WYO4 [Cmmm, #65], -2% isotropic strain within the (001) plane
functional: HSE06 hybrid DFT
computed energy band gap: 0.00 eV